Crystal; Symmetry; System; Method; Remark; Result
AlIr; Pm-3m; W_Ir at the (110) APB, fault vector 1/2[1-11], slid laterally off the ideal configuration; PBEsol on r²SCAN geometries; "not checked against measurements; the reference site may not be converged; the guest's magnetic state differs between sites; this method finds another magnetic state"; segregation energy (on the site nearest the fault plane, negative if bound) 0.070 eV
4H-SiC(000-1), otherwise H-terminated; -; reaction SiH3CH3(g) → SiH2CH3* + H* (dissociative adsorption) at two neighbouring top atoms (bare C and bare C), 0.98 nm² supercell; transition-state theory on RPBE//r²SCAN+rVV10; "r2SCAN+rVV10 missed its lab check on barriers; a spin crossing wasn't calculated; its electronic state is in doubt"; "log10 of the rate of crossing the barrier in s⁻¹ (from the gas at 1 Torr, per free site, 1100 °C) 0.7; log10 of the rate of crossing the barrier in s⁻¹ (from the gas at 1 Torr, per free site, 1350 °C) 1.1; log10 of the rate of crossing the barrier in s⁻¹ (from the gas at 1 Torr, per free site, 1600 °C) 1.4"
polar orthorhombic (Pca21) HfO2 with Sn on 6.25% of the cation sites; -; stress-free, one quasi-random Hf30Sn2O64 cell, single domain, axis 1 the long one and 3 along the polarization as counted from fluorite; DFT-PBEsol; not checked against measurements; "elastic constant C11 364 GPa; elastic constant C22 393 GPa; elastic constant C33 383 GPa; elastic constant C23 127 GPa; elastic constant C13 105 GPa; elastic constant C12 143 GPa"
underdense amorphous InGaZnO4 of density 4.75 g/cm³; -; "O atom (bonded to 2 Ga and 1 Zn; 3.74 Å from the defect) at interstitial H (charge -1; as a hydroxyl; nearest metals Zn at 2.5 Å, In at 2.7 Å, In at 2.7 Å, Ga at 2.9 Å and Ga at 3.6 Å)"; DFT-r2SCAN; "such values missed their lab check; a learned potential made the glass; it may ionize in a larger cell; metals trap two of the electrons, and in HSE06 such forms are almost never as stable as charge +1"; "quadrupole coupling C_Q of ¹⁷O 4.11 MHz; field-gradient asymmetry η 0.47"